Relaxed structures from a DFT study of interstitial K in Bi3SbTe6 (R-3m)

They can include metastable forms and reference structures, such as a clean host or a free molecule. Learned potentials proposed many of the starting structures, and made any amorphous part.

A periodic cell (Bi18KSb6Te36, charge +1), relaxed in r2SCAN+rVV10:
61
Lattice="-4.3691 -2.5225 -10.4233 8.7383 5.045 -10.4233 0 -15.1351 0" pbc="T T T"
Bi 4.415 0.002 -19.059
Sb 4.34 -7.58 -18.796
Te 1.991 -13.882 -17.298
Te 4.328 -2.68 -17.244
Te 4.384 -10.029 -17.087
Te 2.216 -6.354 -17.076
K 4.376 0.014 -15.644
Te -0.007 -5.064 -14.287
Te 0.004 -12.702 -14.18
Te 2.263 -8.824 -14.212
Te 6.523 -8.786 -14.199
Te 4.362 -5.109 -14.192
Te 4.404 -12.45 -14.024
Te 1.967 -1.304 -14.026
Te 6.738 -1.257 -13.972
Bi -2.169 -11.334 -12.508
Bi 0.06 -7.579 -12.539
Sb 4.399 -7.556 -12.482
Bi -2.152 -3.775 -12.517
Sb -0.092 -15.123 -12.396
Bi 2.155 -11.321 -12.408
Bi 6.631 -11.27 -12.393
Bi 2.139 -3.877 -12.447
Bi 6.573 -3.83 -12.429
Bi 4.322 -0.003 -12.221
Te -4.301 -17.591 -10.415
Te 2.09 -13.893 -10.426
Te -2.231 -13.802 -10.421
Te -4.361 -10.102 -10.429
Te -0.004 -10.087 -10.427
Te 4.36 -10.076 -10.422
Te 2.233 -6.376 -10.44
Te -2.094 -6.288 -10.427
Te 6.555 -6.309 -10.427
Te 4.302 -2.59 -10.435
Te 0.004 -2.524 -10.431
Te 6.553 1.262 -10.426
Sb 4.264 -12.64 -8.476
Sb 0.098 -5.056 -8.465
Bi 6.477 -1.341 -8.457
Bi -2.13 -16.302 -8.412
Bi -2.161 -8.857 -8.436
Bi 6.532 -8.788 -8.418
Bi -0.06 -12.598 -8.321
Bi 2.166 -8.841 -8.347
Bi 4.363 -5.121 -8.326
Bi 2.152 -1.269 -8.337
Te -1.953 -3.739 -6.836
Te 2.224 -11.394 -6.659
Te -0.004 -7.475 -6.673
Te 4.371 0.069 -6.694
Te 0.01 -15.11 -6.566
Te -2.263 -11.361 -6.639
Te 4.366 -7.605 -6.574
Te 2.154 -3.824 -6.647
Te 0 -10.052 -3.855
Te 2.222 -13.833 -3.787
Te 2.143 -6.256 -3.775
Te -0.007 -2.588 -3.736
Bi 0.01 -12.538 -2.107
Sb 0.101 -5.015 -1.956

A periodic cell (Bi18KSb6Te36, charge +3), relaxed in r2SCAN+rVV10:
61
Lattice="-4.3691 -2.5225 -10.4233 8.7383 5.045 -10.4233 0 -15.1351 0" pbc="T T T"
Bi 4.358 -0.05 -18.877
Sb 4.452 -7.666 -18.822
Te 4.379 -10.05 -17.094
Te 2.298 -6.421 -17.11
Te 2.221 -13.779 -16.951
Te 4.415 -2.555 -17.043
Te -0.003 -5.088 -14.28
Te 6.645 -1.233 -14.251
Te 4.455 2.55 -14.271
Te 0.087 -12.716 -14.222
Te 2.29 -8.796 -14.203
Te 6.465 -8.749 -14.203
Te 4.363 -5.142 -14.174
Te 2.155 -1.214 -14.231
Bi 4.437 0.011 -12.654
Bi -2.069 -11.416 -12.614
Bi 0.025 -7.598 -12.56
Bi 2.27 -11.372 -12.489
Bi -2.148 -3.851 -12.53
Bi 2.194 -3.786 -12.52
Bi 6.512 -3.748 -12.49
Bi 6.641 3.788 -12.493
Sb 4.316 -7.58 -12.432
Sb 0.082 0.01 -12.424
Te 6.886 1.27 -10.71
Te 1.948 -13.836 -10.584
Te 2.189 -6.308 -10.466
Te 6.568 -6.306 -10.46
Te 4.351 -2.692 -10.513
Te -2.181 -13.873 -10.411
Te -4.248 -10.158 -10.432
Te 4.385 -10.166 -10.361
Te 0.019 -10.104 -10.425
Te -2.152 -6.312 -10.442
Te 0.032 -2.53 -10.394
K 4.472 0.16 -9.17
Bi 2.195 -8.737 -8.463
Bi -2.259 -16.429 -8.425
Bi -0.085 -12.623 -8.421
Bi -2.076 -8.849 -8.4
Bi 6.541 -8.8 -8.416
Sb -0.085 -5.086 -8.409
Bi 4.295 -5.05 -8.377
Bi 7.006 -1.575 -8.426
Bi 1.813 -1.389 -8.14
Sb 4.218 -12.223 -7.792
Te -2.241 -11.372 -6.672
Te 0.027 -7.488 -6.679
Te -2.159 -3.844 -6.707
Te 4.396 -7.571 -6.631
Te 2.069 -3.906 -6.595
Te -0.218 -15.132 -6.535
Te 2.027 -11.135 -6.494
Te 3.844 0.351 -5.991
Te 2.285 -6.383 -3.916
Te 2.202 1.234 -3.913
Te -0.018 -10.086 -3.8
Te 0.046 -2.604 -3.826
Sb 0.099 -5.043 -2.14
Bi -0.199 -12.529 -2.024
Te 0.015 -0.002 -0.033

A periodic cell (Bi18KSb6Te36, charge +1), relaxed in r2SCAN+rVV10:
61
Lattice="-4.3691 -2.5225 -10.4233 8.7383 5.045 -10.4233 0 -15.1351 0" pbc="T T T"
Sb 4.313 -7.539 -18.757
Bi 4.479 -0.021 -18.845
Te 2.327 1.342 -17.253
Te 4.379 -9.996 -17.056
Te 2.222 -6.32 -17.061
Te 4.36 -2.508 -17.028
Te 2.267 -8.783 -14.201
Te 6.469 -8.789 -14.218
Te 4.362 -5.085 -14.207
Te -0.002 -5.031 -14.243
Te 6.631 -1.216 -14.202
Te 4.375 2.525 -14.226
Te 0.029 -12.502 -13.975
Te 2.294 -1.294 -13.974
Bi 6.566 -11.343 -12.514
Bi 0.035 -7.548 -12.503
Sb 4.377 -7.506 -12.512
Bi 6.589 -3.766 -12.502
Bi -2.226 -11.32 -12.419
Bi 2.277 -11.275 -12.402
Bi -2.218 -3.89 -12.43
Bi 2.191 -3.837 -12.417
Bi 4.48 0.041 -12.402
Sb -0.041 -15.157 -12.196
Te -2.255 -13.905 -10.436
Te -0.005 -10.08 -10.424
Te 4.435 -10.046 -10.415
Te -2.136 -6.386 -10.427
Te 2.186 -6.307 -10.425
Te 6.509 -6.225 -10.423
Te -0.065 -2.566 -10.435
Te 4.376 -2.531 -10.424
Te 2.185 1.262 -10.424
Te 6.625 1.295 -10.413
Sb 4.403 2.539 -8.656
Bi -0.11 -12.652 -8.448
Bi 2.181 -8.777 -8.432
Bi 6.588 -8.724 -8.419
Bi 2.094 -1.336 -8.447
Bi 6.596 -1.291 -8.43
Bi -2.22 -8.845 -8.347
Sb -0.005 -5.107 -8.335
Bi 4.335 -5.065 -8.347
Bi -2.196 -1.268 -8.336
Te 2.074 -11.318 -6.874
Te 4.34 -0.108 -6.872
Te -0.004 -15.136 -6.624
Te -2.262 -11.393 -6.648
Te 4.374 -7.581 -6.606
Te 0.008 -7.528 -6.64
Te -2.098 -3.822 -6.633
Te 2.105 -3.829 -6.647
K 4.373 -12.609 -5.215
Te 0.011 -10.102 -3.82
Te 2.147 -6.291 -3.787
Te -0.009 -2.615 -3.794
Te 2.051 1.183 -3.595
Sb 0.056 -5.071 -2.092
Bi -0.108 -12.59 -2.004
Te 0.001 -7.566 -0.002
Te 0.001 0.001 -0.002

A periodic cell (Bi18KSb6Te36, charge +1), relaxed in r2SCAN+rVV10 with forces of up to 0.10 eV/Å left:
61
Lattice="-4.3691 -2.5225 -10.4233 8.7383 5.045 -10.4233 0 -15.1351 0" pbc="T T T"
Bi 4.255 -0.024 -18.903
Sb 4.363 -7.611 -18.79
Te 2.104 -13.903 -17.104
Te 4.379 -10.025 -17.097
Te 2.272 -6.333 -17.086
Te 4.362 -2.51 -17.073
Te 4.372 -12.609 -14.267
Te 0.003 -5.028 -14.254
Te 2.097 -1.209 -14.251
Te -0.006 -12.64 -14.239
Te 2.265 -8.772 -14.232
Te 6.512 -8.8 -14.236
Te 4.363 -5.126 -14.246
Te 6.415 -1.329 -14.047
Sb 0.006 -15.058 -12.547
Bi -2.18 -11.379 -12.456
Bi 2.214 -11.317 -12.522
Sb 4.425 -7.576 -12.542
Bi 6.521 -3.875 -12.454
Bi 2.199 -3.764 -12.545
Bi 4.257 0.034 -12.459
Bi 6.506 -11.304 -12.443
Bi 0.103 -7.518 -12.442
Bi -2.094 -3.691 -12.426
Te -2.184 -13.854 -10.462
Te 2.139 -13.78 -10.456
Te -0.001 -10.083 -10.452
Te 6.598 -6.372 -10.458
Te -2.187 -6.291 -10.452
Te 4.371 -2.512 -10.453
Te 8.678 -2.543 -10.472
Te 6.481 1.238 -10.472
Te 4.363 -10.074 -10.446
Te 2.243 -6.261 -10.443
Te 0.069 -2.467 -10.441
Sb 0.034 -5.004 -8.688
Bi -2.191 -16.328 -8.47
Bi -2.274 -8.887 -8.468
Bi 2.218 -8.847 -8.453
Bi 4.475 -5.055 -8.457
Bi -0.033 -12.62 -8.384
Sb 4.311 -12.571 -8.367
Bi 6.516 -8.83 -8.375
Bi 6.541 -1.256 -8.364
Bi 2.22 -1.143 -8.448
Te -0.03 -7.659 -6.894
Te -2.305 -3.736 -6.903
Te 2.325 -3.693 -6.863
Te -2.263 -11.386 -6.678
Te 2.223 -11.356 -6.669
Te 4.38 0.108 -6.661
Te 4.356 -7.542 -6.637
Te 0.003 0.001 -6.64
K -0.012 -5.01 -5.242
Te -0.004 -10.058 -3.852
Te 2.267 -13.813 -3.811
Te 2.291 -6.32 -3.602
Te 0.025 -2.385 -3.577
Bi 0.035 -12.576 -2.112
Sb -0.043 -5.052 -1.8
Te -0.009 -15.107 -0.031

A periodic cell (Bi36KSb12Te72, charge +1), relaxed in r2SCAN+rVV10:
121
Lattice="-4.3691 -12.6126 10.4233 -13.1074 2.5225 10.4233 -13.1074 -2.5225 -10.4233" pbc="T T T"
Te -15.33 -3.799 -6.662
Te -15.339 -6.273 -3.775
Te -17.471 -2.591 -3.768
Te -13.076 -2.514 -3.836
Te -8.697 -2.59 -3.689
Bi -15.287 -8.842 -2.075
Sb -17.48 -5.065 -2.072
Bi -13.072 -5.048 -2.112
Bi -19.686 -1.262 -2.096
Bi -15.261 -1.259 -2.092
Bi -10.927 -1.265 -2.044
Sb -8.784 -5.018 -1.921
Bi -6.61 -1.204 -1.912
Te -17.472 -7.586 -0.068
Te -13.05 -7.583 -0.076
Te -19.681 -3.794 -0.068
Te -15.263 -3.794 -0.07
Te -15.27 -11.34 -0.024
Te -8.741 -7.566 0.025
Te -10.921 -3.784 -0.003
Te -17.423 -15.104 0.051
Te -6.58 -3.775 0.069
Te -8.794 0.016 0.076
Bi -17.472 -2.548 1.735
Bi -19.707 -6.364 1.914
Bi -15.234 -6.363 1.914
Sb -21.882 -2.523 1.907
Sb -13.059 -2.55 1.918
Bi -15.242 -13.83 2.036
Bi -21.849 -10.114 2.033
Sb -17.46 -10.086 1.977
Bi -13.09 -10.091 2.008
Bi -24.029 -6.3 2.049
Bi -10.915 -6.302 2.043
Bi -19.653 -13.847 2.056
Bi -6.582 -6.309 2.092
Bi -26.173 -2.503 2.094
Bi -8.771 -2.52 2.112
Sb -4.364 -2.503 2.072
Te -17.469 -5.208 3.545
Te -19.817 -1.213 3.51
Te -15.119 -1.249 3.531
Te -17.44 -12.512 3.726
Te -24.079 -8.863 3.737
Te -19.59 -8.861 3.691
Te -15.331 -8.859 3.691
Te -10.867 -8.866 3.727
Te -21.797 -4.952 3.677
Te -13.145 -4.977 3.688
Te -23.919 -1.273 3.724
Te -21.836 -12.601 3.815
Te -13.064 -12.579 3.778
Te -6.636 -8.879 3.77
Te -8.767 -5.053 3.836
Te -26.183 -5.034 3.827
Te -4.374 -4.976 3.768
Te -11.028 -1.325 3.762
Te -6.506 -1.294 3.776
K -17.474 -2.519 5.21
Te -21.803 -7.557 6.582
Te -13.147 -7.601 6.647
Te -4.378 -7.579 6.611
Te -8.77 -0.01 6.597
Te -24.089 -11.305 6.651
Te -19.577 -11.3 6.655
Te -15.346 -11.313 6.696
Te -10.881 -11.321 6.734
Te -6.622 -11.318 6.734
Te -8.773 -7.667 6.699
Te -26.191 -7.631 6.653
Te -17.468 -7.625 6.714
Te -11.032 -3.773 6.7
Te -6.514 -3.768 6.663
Te -23.923 -3.721 6.66
Te -13.154 -0.093 6.748
Te -19.829 -3.795 6.888
Te -15.134 -3.832 6.912
Te -17.482 0.165 6.881
Bi -21.84 -10.052 8.316
Bi -23.99 -6.302 8.33
Bi -8.779 -2.541 8.33
Sb -26.21 -10.08 8.389
Sb -17.478 -10.097 8.408
Bi -13.123 -10.089 8.416
Sb -8.752 -10.093 8.447
Bi -4.364 -10.065 8.392
Bi -19.675 -6.365 8.448
Bi -10.97 -6.349 8.39
Bi -6.56 -6.332 8.37
Bi -10.923 1.256 8.376
Bi -15.283 -6.402 8.487
Sb -13.07 -2.522 8.517
Bi -15.243 1.32 8.511
Bi -17.479 -2.498 8.686
Te -26.214 -12.593 10.372
Te -21.838 -12.593 10.361
Te -17.472 -12.614 10.397
Te -24.008 -8.782 10.357
Te -19.66 -8.828 10.422
Te -10.943 -8.839 10.449
Te -6.553 -8.828 10.424
Te -8.79 -5.075 10.374
Te -10.922 -1.261 10.423
Te -8.74 -12.593 10.493
Te -15.313 -8.875 10.49
Te -17.482 -5.064 10.485
Te -13.107 -5.064 10.476
Te -15.27 -1.252 10.492
Bi -24.037 -11.256 12.361
Bi -19.644 -11.291 12.396
Sb -21.842 -7.559 12.437
Bi -15.33 -11.355 12.518
Bi -10.926 -11.338 12.5
Bi -17.48 -7.605 12.531
Sb -13.111 -7.577 12.458
Bi -15.266 -3.783 12.52
Te -21.85 -10.032 14.132
Te -13.13 -10.027 14.194
Te -15.233 -6.352 14.196
Te -17.517 -10.1 14.265
Te -15.242 -8.795 17.111

A periodic cell (Bi18KSb6Te36, charge +1), relaxed in HSE06:
61
Lattice="-4.3691 -2.5225 -10.4233 8.7383 5.045 -10.4233 0 -15.1351 0" pbc="T T T"
Bi 4.414 -0.008 -19.079
Sb 4.336 -7.582 -18.799
Te 2 -13.875 -17.341
Te 4.332 -2.679 -17.284
Te 4.377 -10.024 -17.122
Te 2.215 -6.354 -17.108
K 4.376 0.009 -15.643
Te -0.002 -5.068 -14.266
Te 2.259 -8.809 -14.182
Te 6.528 -8.783 -14.172
Te 4.364 -5.115 -14.157
Te -0.003 -12.688 -14.142
Te 4.403 -12.453 -13.982
Te 1.971 -1.302 -13.977
Te 6.734 -1.262 -13.934
Bi -2.173 -11.338 -12.493
Bi 0.064 -7.569 -12.529
Sb 4.405 -7.556 -12.479
Bi -2.137 -3.772 -12.511
Sb -0.094 -15.117 -12.398
Bi 2.163 -11.313 -12.404
Bi 6.625 -11.272 -12.39
Bi 2.137 -3.879 -12.435
Bi 6.588 -3.833 -12.421
Bi 4.325 0.005 -12.203
Te -4.308 -17.604 -10.41
Te 2.1 -13.893 -10.433
Te -2.231 -13.806 -10.418
Te -4.361 -10.099 -10.429
Te -0.003 -10.087 -10.426
Te 4.362 -10.08 -10.421
Te 2.233 -6.372 -10.441
Te -2.102 -6.287 -10.42
Te 6.555 -6.309 -10.427
Te 4.309 -2.575 -10.441
Te 0.001 -2.522 -10.429
Te 6.554 1.261 -10.425
Sb 4.264 -12.637 -8.464
Sb 0.096 -5.061 -8.462
Bi 6.485 -1.339 -8.459
Bi -2.134 -16.298 -8.423
Bi -2.168 -8.864 -8.443
Bi 2.171 -8.841 -8.36
Bi 6.519 -8.783 -8.427
Bi -0.065 -12.608 -8.329
Bi 4.357 -5.122 -8.336
Bi 2.14 -1.272 -8.342
Te -1.963 -3.737 -6.884
Te -2.26 -11.37 -6.672
Te 2.214 -11.394 -6.69
Te 0.001 -7.488 -6.713
Te 2.153 -3.827 -6.673
Te 4.365 0.06 -6.728
Te 0.002 -15.111 -6.592
Te 4.362 -7.592 -6.606
Te 2.216 -13.831 -3.761
Te 0.007 -10.065 -3.824
Te 2.15 -6.263 -3.741
Te 0.006 -2.581 -3.701
Bi 0.015 -12.534 -2.095
Sb 0.103 -5.017 -1.966

A periodic cell (Bi18KSb6Te36, net moment 1 μB), relaxed in HSE06:
61
Lattice="-4.3691 -2.5225 -10.4233 8.7383 5.045 -10.4233 0 -15.1351 0" pbc="T T T"
Bi 4.421 -0.003 -19.089
Sb 4.331 -7.573 -18.802
Te 2.006 -13.883 -17.349
Te 4.33 -2.668 -17.292
Te 4.387 -10.025 -17.128
Te 2.203 -6.349 -17.115
K 4.375 0.01 -15.642
Te 2.281 -8.824 -14.169
Te 6.538 -8.789 -14.16
Te -0.009 -5.061 -14.247
Te 4.355 -5.112 -14.151
Te 0.006 -12.705 -14.137
Te 4.403 -12.464 -13.975
Te 1.971 -1.292 -13.967
Te 6.729 -1.255 -13.925
Bi -2.171 -11.332 -12.502
Bi 0.051 -7.574 -12.529
Sb 4.409 -7.564 -12.476
Bi -2.147 -3.774 -12.503
Sb -0.089 -15.114 -12.378
Bi 2.159 -11.313 -12.398
Bi 6.626 -11.273 -12.385
Bi 2.142 -3.879 -12.43
Bi 6.58 -3.835 -12.422
Bi 4.318 0.001 -12.191
Te -4.306 -17.587 -10.418
Te 2.08 -13.879 -10.414
Te -2.241 -13.789 -10.412
Te -4.36 -10.103 -10.431
Te -0.003 -10.086 -10.426
Te 4.359 -10.075 -10.419
Te 2.245 -6.389 -10.448
Te -2.082 -6.301 -10.441
Te 6.555 -6.309 -10.427
Te 4.307 -2.593 -10.434
Te 0.002 -2.522 -10.43
Te 6.554 1.261 -10.425
Sb 4.277 -12.643 -8.483
Sb 0.092 -5.064 -8.485
Bi 6.481 -1.339 -8.464
Bi -2.136 -16.298 -8.428
Bi -2.164 -8.864 -8.447
Bi 2.169 -8.845 -8.351
Bi 6.526 -8.782 -8.427
Bi 2.148 -1.27 -8.351
Bi -0.051 -12.603 -8.33
Bi 4.355 -5.112 -8.347
Te -1.962 -3.749 -6.895
Te -2.281 -11.357 -6.683
Te 2.22 -11.395 -6.703
Te -0.006 -7.47 -6.718
Te 2.147 -3.826 -6.691
Te 4.372 0.064 -6.744
Te 0.012 -15.116 -6.609
Te 4.366 -7.601 -6.616
Te 0.003 -10.055 -3.813
Te 2.222 -13.834 -3.743
Te 2.146 -6.26 -3.728
Te -0.004 -2.586 -3.684
Bi 0.017 -12.545 -2.085
Sb 0.09 -5.013 -1.948

A periodic cell (Bi18KSb6Te36, charge +3), relaxed in HSE06:
61
Lattice="-4.3691 -2.5225 -10.4233 8.7383 5.045 -10.4233 0 -15.1351 0" pbc="T T T"
Bi 4.36 -0.047 -18.892
Sb 4.475 -7.687 -18.819
Te 4.383 -10.059 -17.111
Te 2.323 -6.462 -17.134
Te 4.444 -2.557 -17.075
Te 2.203 -13.769 -16.968
Te -0.004 -5.086 -14.262
Te 4.444 2.549 -14.256
Te 0.092 -12.705 -14.209
Te 2.289 -8.785 -14.188
Te 6.454 -8.741 -14.201
Te 4.367 -5.138 -14.157
Te 2.153 -1.204 -14.205
Te 6.649 -1.225 -14.236
Bi 4.44 0.013 -12.663
Bi -2.057 -11.413 -12.625
Bi 0.027 -7.595 -12.57
Bi 2.272 -11.364 -12.485
Sb 4.319 -7.566 -12.457
Bi -2.141 -3.878 -12.536
Bi 2.204 -3.785 -12.508
Bi 6.516 -3.745 -12.492
Bi 6.636 3.787 -12.485
Sb 0.124 0.033 -12.419
Te 6.874 1.28 -10.711
Te 1.957 -13.821 -10.588
Te 2.199 -6.303 -10.469
Te 6.586 -6.306 -10.472
Te 4.365 -2.708 -10.528
Te -2.169 -13.874 -10.397
Te -4.246 -10.163 -10.424
Te 4.382 -10.163 -10.351
Te 0.016 -10.109 -10.42
Te -2.162 -6.312 -10.433
Te 0.036 -2.518 -10.384
K 4.47 0.129 -9.134
Bi 2.19 -8.73 -8.466
Bi -2.271 -16.437 -8.432
Bi -0.102 -12.624 -8.43
Bi -2.067 -8.861 -8.398
Bi 6.536 -8.797 -8.419
Sb -0.098 -5.093 -8.404
Bi 4.276 -5.052 -8.385
Bi 7.049 -1.615 -8.419
Bi 1.77 -1.413 -8.133
Sb 4.208 -12.189 -7.804
Te -2.247 -11.379 -6.686
Te 4.395 -7.568 -6.663
Te 0.03 -7.484 -6.697
Te -2.156 -3.851 -6.724
Te -0.234 -15.146 -6.552
Te 2.057 -3.928 -6.604
Te 2.034 -11.11 -6.516
Te 3.804 0.395 -5.97
Te 2.274 -6.371 -3.894
Te 2.227 1.211 -3.898
Te -0.009 -10.08 -3.784
Te 0.045 -2.615 -3.802
Sb 0.086 -5.032 -2.125
Bi -0.247 -12.504 -2.023
Te 0.014 -0.008 -0.042

A periodic cell (Bi18KSb6Te36, charge +1), relaxed in DD-RSH-CAM:
61
Lattice="-4.3691 -2.5225 -10.4233 8.7383 5.045 -10.4233 0 -15.1351 0" pbc="T T T"
Bi 4.412 -0.009 -19.066
Sb 4.339 -7.581 -18.794
Te 1.993 -13.871 -17.321
Te 4.33 -2.692 -17.258
Te 4.378 -10.027 -17.095
Te 2.214 -6.354 -17.081
K 4.376 0.009 -15.643
Te -0.003 -5.068 -14.301
Te -0.001 -12.689 -14.169
Te 2.256 -8.814 -14.212
Te 6.529 -8.783 -14.199
Te 4.364 -5.112 -14.184
Te 4.404 -12.44 -14.007
Te 1.963 -1.307 -13.999
Te 6.742 -1.267 -13.954
Bi -2.176 -11.339 -12.504
Bi 0.063 -7.567 -12.538
Sb 4.403 -7.557 -12.485
Bi -2.137 -3.773 -12.52
Sb -0.098 -15.118 -12.4
Bi 2.162 -11.313 -12.41
Bi 6.628 -11.271 -12.395
Bi 2.134 -3.882 -12.443
Bi 6.588 -3.835 -12.429
Bi 4.328 0.007 -12.215
Te -4.305 -17.599 -10.41
Te 2.096 -13.892 -10.433
Te -2.232 -13.803 -10.419
Te -4.361 -10.1 -10.429
Te -0.003 -10.087 -10.426
Te 4.361 -10.079 -10.421
Te 2.234 -6.375 -10.441
Te -2.098 -6.287 -10.42
Te 6.555 -6.309 -10.427
Te 4.307 -2.58 -10.441
Te 0.001 -2.523 -10.429
Te 6.554 1.261 -10.425
Sb 4.261 -12.639 -8.464
Sb 0.1 -5.06 -8.46
Bi 6.482 -1.34 -8.454
Bi -2.131 -16.294 -8.415
Bi -2.167 -8.863 -8.436
Bi 6.519 -8.781 -8.419
Bi -0.065 -12.61 -8.319
Bi 2.174 -8.839 -8.35
Bi 4.357 -5.124 -8.327
Bi 2.139 -1.271 -8.333
Te -1.954 -3.733 -6.863
Te 2.213 -11.392 -6.663
Te -0.001 -7.487 -6.685
Te 4.366 0.06 -6.7
Te 0.003 -15.111 -6.557
Te -2.258 -11.366 -6.643
Te 4.364 -7.594 -6.57
Te 2.155 -3.825 -6.644
Te 0.006 -10.063 -3.86
Te 2.213 -13.833 -3.79
Te 2.151 -6.264 -3.768
Te 0.005 -2.58 -3.729
Bi 0.015 -12.532 -2.105
Sb 0.105 -5.015 -1.965

A periodic cell (Bi18KSb6Te36, net moment 1 μB), relaxed in DD-RSH-CAM:
61
Lattice="-4.3691 -2.5225 -10.4233 8.7383 5.045 -10.4233 0 -15.1351 0" pbc="T T T"
Bi 4.419 -0.007 -19.074
Sb 4.333 -7.571 -18.796
Te 1.994 -13.879 -17.326
Te 4.326 -2.685 -17.261
Te 4.388 -10.029 -17.096
Te 2.201 -6.35 -17.085
K 4.375 0.01 -15.642
Te -0.01 -5.062 -14.286
Te 0.008 -12.705 -14.167
Te 2.282 -8.83 -14.2
Te 6.541 -8.789 -14.19
Te 4.355 -5.108 -14.182
Te 4.405 -12.447 -14.005
Te 1.962 -1.297 -13.991
Te 6.741 -1.26 -13.948
Bi -2.174 -11.333 -12.514
Bi 0.051 -7.572 -12.54
Sb 4.408 -7.566 -12.482
Bi -2.146 -3.776 -12.514
Sb -0.094 -15.114 -12.379
Bi 2.159 -11.313 -12.406
Bi 6.629 -11.272 -12.391
Bi 2.138 -3.883 -12.44
Bi 6.581 -3.837 -12.431
Bi 4.32 0.004 -12.207
Te -4.303 -17.584 -10.418
Te 2.075 -13.878 -10.412
Te -2.243 -13.786 -10.411
Te -4.36 -10.102 -10.432
Te -0.003 -10.086 -10.426
Te 4.36 -10.076 -10.419
Te 2.246 -6.392 -10.449
Te -2.076 -6.302 -10.444
Te 6.555 -6.309 -10.426
Te 4.305 -2.596 -10.434
Te 0.002 -2.523 -10.431
Te 6.553 1.261 -10.425
Sb 4.274 -12.644 -8.482
Sb 0.097 -5.064 -8.484
Bi 6.479 -1.34 -8.458
Bi -2.133 -16.295 -8.419
Bi -2.164 -8.863 -8.439
Bi 6.525 -8.78 -8.417
Bi -0.051 -12.604 -8.319
Bi 2.172 -8.844 -8.339
Bi 4.355 -5.115 -8.337
Bi 2.148 -1.269 -8.34
Te -1.953 -3.744 -6.871
Te -2.281 -11.352 -6.652
Te 2.215 -11.392 -6.674
Te -0.008 -7.47 -6.687
Te 2.15 -3.826 -6.659
Te 4.374 0.063 -6.713
Te 0.013 -15.115 -6.57
Te 4.368 -7.603 -6.576
Te 0.001 -10.052 -3.854
Te 2.219 -13.834 -3.775
Te 2.15 -6.263 -3.758
Te -0.006 -2.584 -3.715
Bi 0.018 -12.542 -2.094
Sb 0.092 -5.012 -1.948

A periodic cell (Bi18KSb6Te36, charge +3), relaxed in DD-RSH-CAM:
61
Lattice="-4.3691 -2.5225 -10.4233 8.7383 5.045 -10.4233 0 -15.1351 0" pbc="T T T"
Bi 4.356 -0.046 -18.876
Sb 4.465 -7.679 -18.815
Te 4.381 -10.058 -17.086
Te 2.314 -6.452 -17.105
Te 4.435 -2.55 -17.038
Te 2.216 -13.768 -16.937
Te -0.01 -5.082 -14.291
Te 6.649 -1.227 -14.262
Te 4.446 2.548 -14.288
Te 0.087 -12.707 -14.227
Te 2.291 -8.789 -14.212
Te 6.462 -8.746 -14.223
Te 4.369 -5.14 -14.178
Te 2.151 -1.204 -14.233
Bi 4.44 0.013 -12.667
Bi -2.064 -11.411 -12.626
Bi 0.027 -7.593 -12.575
Bi 2.271 -11.365 -12.498
Sb 4.322 -7.569 -12.456
Bi -2.144 -3.862 -12.539
Bi 2.197 -3.785 -12.525
Bi 6.521 -3.744 -12.5
Bi 6.637 3.787 -12.5
Sb 0.101 0.022 -12.43
Te 6.882 1.276 -10.717
Te 1.946 -13.82 -10.591
Te 2.196 -6.305 -10.472
Te 6.578 -6.303 -10.469
Te 4.36 -2.709 -10.524
Te -2.178 -13.872 -10.402
Te -4.245 -10.164 -10.425
Te 4.383 -10.16 -10.354
Te 0.014 -10.107 -10.422
Te -2.158 -6.314 -10.437
Te 0.034 -2.525 -10.388
K 4.467 0.139 -9.154
Bi 2.19 -8.736 -8.456
Bi -2.261 -16.433 -8.419
Bi -0.098 -12.623 -8.415
Bi -2.076 -8.857 -8.389
Bi 6.537 -8.797 -8.41
Sb -0.093 -5.09 -8.399
Bi 4.286 -5.055 -8.372
Bi 7.038 -1.602 -8.406
Bi 1.787 -1.408 -8.12
Sb 4.217 -12.195 -7.797
Te -2.248 -11.377 -6.663
Te 0.03 -7.486 -6.671
Te -2.159 -3.848 -6.699
Te 4.393 -7.57 -6.628
Te 2.061 -3.926 -6.575
Te -0.223 -15.134 -6.516
Te 2.031 -11.122 -6.491
Te 3.83 0.362 -5.976
Te 2.273 -6.372 -3.924
Te 2.211 1.224 -3.921
Te -0.01 -10.086 -3.809
Te 0.047 -2.613 -3.826
Sb 0.095 -5.039 -2.135
Bi -0.223 -12.518 -2.034
Te 0.013 -0.005 -0.037
